Simulation summary

one Ga atom adsorbed on θ-TaN(0001) with NH occupying every site of the next N layer by rev-vdW-DF2 (remark: an idealized termination) → adatom–N bond length (shortest) at the lowest-barrier diffusion transition state 2.15 Å, zTS − z_top(clean) for the lowest-barrier hop 0.64 Å, QTAIM (Bader) charge at the saddle point of the lowest-barrier hop 0.55 e, adatom local spin magnetic moment, magnitude, by Hirshfeld analysis at the saddle of the minimum-barrier hop 0.00 Bohr magnetons